Calculated properties

* orthorhombic RhTi7 (Immm): r2SCAN+D3(BJ)+SOC N(E) within ~0.2 eV of EF 1.228 states/eV per atom
* CrAl4, (101) film, about 12 Å thick ({215} on the underlying tetragonal axes), with In for the outermost Al: GGA-PBEsol N(E) within ~0.2 eV of EF 0.568 states/eV per atom, maximum spin magnetic moment on a single atom 2.224 μ_B
* orthorhombic CoBaSi2 (Pmmn): r2SCAN+rVV10 N(E) within ~0.2 eV of EF 0.510 states/eV per atom
* monoclinic CoSi (P2_1/c): GGA-PBEsol N(E) within ~0.2 eV of EF 0.164 states/eV per atom
* AuLaAs, (11-20) film, ≈9-Å-thick layer with the outermost Au substituted by Ni, indices in the ordered crystal's lattice basis: GGA-PBEsol N(E) within ~0.2 eV of EF 0.506 states/eV per atom
* trigonal Co3RhIr2 (P3m1): HSE N(E) within ~0.2 eV of EF 0.509 states/eV per atom, spin polarization near EF -23.27 %, maximum spin magnetic moment on a single atom 2.170 μ_B
* orthorhombic RhNb (Pmma), (110) slab, 5.1 Å thin film: GGA-PBEsol N(E) within ~0.2 eV of EF 0.939 states/eV per atom
* trigonal Mo3TaTi2 (P3m1), (11-20) slab, 6.8 Å thin film: r2SCAN+SOC N(E) within ~0.2 eV of EF 1.050 states/eV per atom
* tetragonal Cu2Ag5 (I4/mmm): r²SCAN N(E) within ~0.2 eV of EF 0.265 states/eV per atom
* cubic SnZnCoRh (F-43m), (110) slab, 4.3 Å thin film: HSE N(E) within ~0.2 eV of EF 0.467 states/eV per atom, spin polarization near EF 1.58 %, maximum spin magnetic moment on a single atom 1.986 μ_B
* tetragonal ZrLaSi (P4/nmm), (100) slab, 8.5 Å thin film: r²SCAN N(E) within ~0.2 eV of EF 0.982 states/eV per atom
* hexagonal AuPd2Sc3Mg3 (P-62m), (10-10) slab, 6.2 Å thin film: r2SCAN+SOC N(E) within ~0.2 eV of EF 0.853 states/eV per atom
* B20 MnSi, (001) slab, 6.7 Å thin film: GGA-PBEsol N(E) within ~0.2 eV of EF 0.603 states/eV per atom, spin polarization near EF -38.19 %, maximum spin magnetic moment on a single atom 2.699 μ_B
* Nb3Pd (Cmmm), (010) surface, 4.4 Å film: GGA-PBEsol N(E) within ~0.2 eV of EF 0.953 states/eV per atom
* TaRuSi (P21/m), (010) surface, 7.4 Å film: r²SCAN N(E) within ~0.2 eV of EF 0.623 states/eV per atom
* rhombohedral SbSe2 (R-3m), sheet, thickness of 4 layers: rVV10 N(E) within ~0.2 eV of EF 0.710 states/eV per atom
* hexagonal InIrNb (P-62m): LDA N(E) within ~0.2 eV of EF 0.446 states/eV per atom
* rhombohedral Sn2CuAu (R-3), (11-20) slab, 7.3 Å thin film: r2SCAN+SOC (remark: doubtful) N(E) within ~0.2 eV of EF 0.565 states/eV per atom
* cubic CuCoTi2 (Fm-3m), (110) slab, 4.2 Å thin film: r²SCAN N(E) within ~0.2 eV of EF 1.116 states/eV per atom
* monoclinic Nb2PdS3Se3 (Cm): r2SCAN+D3(BJ) N(E) within ~0.2 eV of EF 0.159 states/eV per atom
* Ir8Mo, (100) film, ≈8-Å-thick layer, film plane {110} in the underlying cubic frame, outermost Ir exchanged for Pt: HSE N(E) within ~0.2 eV of EF 0.774 states/eV per atom
* IrCo5Al6 (Cmmm), (010) surface, 6.1 Å film: r²SCAN N(E) within ~0.2 eV of EF 0.713 states/eV per atom
* orthorhombic CuAg2 (Fmmm), (001) slab, 16.4 Å thin film: GGA-PBEsol N(E) within ~0.2 eV of EF 0.279 states/eV per atom
* tetragonal InAg5Sr (I-4m2): r²SCAN N(E) within ~0.2 eV of EF 0.355 states/eV per atom
* Ti5CuAl4 (P4/mmm), (101) surface, 8.3 Å film: HSE N(E) within ~0.2 eV of EF 0.635 states/eV per atom
* cubic PtMgLiSb (F-43m), (110) slab, 4.6 Å thin film: r²SCAN N(E) within ~0.2 eV of EF 0.285 states/eV per atom
* Zr4N (Cmce), (110) surface, 11.1 Å film: r2SCAN+rVV10 N(E) within ~0.2 eV of EF 0.886 states/eV per atom
* tetragonal Ga3PdSc4 (P4/mmm): r2SCAN+SOC N(E) within ~0.2 eV of EF 0.389 states/eV per atom
* tetragonal HgTi (P4/mmm): vdW-DF-cx N(E) within ~0.2 eV of EF 1.076 states/eV per atom, mean Fermi velocity ⟨vF⟩ 3.388 10⁵ m/s, spin polarization near EF -18.89 %, maximum spin magnetic moment on a single atom 0.694 μ_B
* tetragonal Sc2Ge (P4/nmm), (101) slab, 10.6 Å thin film: r2SCAN+rVV10 N(E) within ~0.2 eV of EF 1.190 states/eV per atom
* monoclinic Al2GaCa2 (C2/m): HSE03 N(E) within ~0.2 eV of EF 0.370 states/eV per atom
* orthorhombic RhIr (Pmmn), (010) slab, 11.4 Å thin film: GGA-PBEsol N(E) within ~0.2 eV of EF 1.167 states/eV per atom